Computed values

Compound & System & Method & Remark & Result \\
\hline
clean Ru(0001) & reaction Co(iPr-amd)2 → C16H33CoN4* + H* (by C-H scission; Co(iPr-amd)2 = bis(N,N'-diisopropylacetamidinato)cobalt), surface cell area 1.57 nm² & optB88-vdW//r2SCAN+rVV10 & not checked against measurements & reaction energy with the products still adsorbed and the surface annealed, referenced to the separated reactants -4.05 eV \\
amorphous SiO2 film surface with an areal OH density of 4.1/nm² & reaction O-H* + Mo(MeCp)(CO)2(NO) → O-Mo(CO)2(NO)* + MeCpH (Mo(MeCp)(CO)2(NO) = dicarbonyl(methylcyclopentadienyl)(nitrosyl)molybdenum) at a full inhibitor layer of acetic acid (bound by AcOH + OH* → C2H3O2* + H2O; 3.4 per nm²), less one molecule per cell,, surface cell area 1.45 nm² & r2SCAN+rVV10 & not checked against measurements; one patch of a glass that a learned potential made; the slab has a lower form & reaction energy from the separated reactants to the adsorbed products -0.30 eV; ΔE_rxn (separated reactants → separated products) 0.12 eV \\
amorphous HfO2 film surface with an areal OH density of 6.7/nm² & reaction C8H11O3Si* + H* → C8H12O3Si at a full inhibitor layer of trimethoxy(phenyl)silane (bound by SiPh(OMe)3 + H* → SiC8H11O2* + CH4O; 2.5 per nm²), surface cell area 1.19 nm² & rev-vdW-DF2//r2SCAN+rVV10 & r2SCAN+rVV10 missed its lab check on layers' densities and losses; one patch of a glass that a learned potential made & ΔE_r (products adsorbed on the surface) 0.72 eV; E_rxn, separated final state 1.86 eV; energy cost of desorbing the volatile by-product 1.14 eV \\
TiN (100), bare & reaction [C6H6N]* + ZnEt2 → Et* + [C6H6N]ZnEt (ZnEt2 = diethylzinc) at a full inhibitor layer of aniline (bound by aniline → C6H6N* + ½ H2; 4.5 per nm²), surface cell area 1.78 nm² & optB88-vdW//r2SCAN+rVV10 & not checked against measurements & reaction energy from the separated reactants to the adsorbed products 1.64 eV; ΔE_rxn (separated reactants → separated products) 1.90 eV \\